Computed values

Cs6TeSO8F2 (F-43m) (+3% biaxial strain in the (111) plane, other dimensions held) was studied in DFT-r2SCAN (remark: doubtful), where its hole mass (harmonic mean over directions) equals 5.019 m_e.
Within SCAN+rVV10, the magnesium cadmium zinc selenide Mg₂Cd₂ZnSe₅ (R3m, No. 160) is found to have a hole mass (harmonic mean over directions) of 0.604 m_e.